## dissociative electron attachment to gas-phase ZrClBr yielding Br⁻ and ZrCl
B2GP-PLYP-D3(BJ)//ωB97X-D3(BJ) results
remark: not checked against measurements; a ground state's spin is unsure
thermochemical threshold energy at 0 K: 1.59 eV

## ZnO, V_Zn center, net spin 2 μB at charge 0 and 1 μB at charge -1
HSE06 + one-dimensional multiphonon theory results
remark: the carrier changes its orbital on the way; from an extrapolated curve; near or past the s-wave limit, so it only shows fast capture; such values missed their lab check badly, and real capture can be far faster
direct multiphonon capture cross-section at 300 K (hole capture at charge -1): 2.8e-13 cm²
direct multiphonon capture cross-section at 150 K (hole capture at charge -1): 4.8e-13 cm²
direct multiphonon capture cross-section at 450 K (hole capture at charge -1): 2.1e-13 cm²
direct multiphonon capture coefficient at 300 K (hole capture at charge -1): 2.5e-06 cm³/s
activation energy of the capture cross-section near 300 K (hole capture at charge -1): -0.02 eV

## Pd₂Si in P-62m, hexagonal, fluorine trapped by the palladium vacancy, the lowest of the inequivalent Pd sites, F next to 1 Si, including the vacancy's formation, F taken from HF with release of H2, removed Pd referred to the pure element
PBEsol on rescaled r2SCAN geometries results
remark: not checked against measurements
solution energy (without zero-point energy): 2.82 eV
solution energy (with zero-point energy from r2SCAN): 2.76 eV

## amorphous In-Ga-Zn-O (In:Ga:Zn = 1:3:2), O atom (neighbours Ga at 1.84 Å (which has 4 O), Ga at 2.05 Å (6 O), In at 2.16 Å (5 O); 3.23 Å from the defect) at an O vacancy (charge +1; the missing O was bonded to 1 In and 2 Zn; nearest metals In at 2.0 Å, Zn at 2.0 Å, Zn at 2.5 Å, In at 3.4 Å and In at 3.4 Å)
LAK on r2SCAN geometries results
remark: not checked against measurements; a learned potential made the glass; this form is never the stable one in HSE06
isotropic ¹⁷O hyperfine coupling: -33.4 MHz
principal ¹⁷O hyperfine value (smallest in size): -24.6 MHz
principal ¹⁷O hyperfine value (middle in size): -24.7 MHz
principal ¹⁷O hyperfine value (largest in size): -51.0 MHz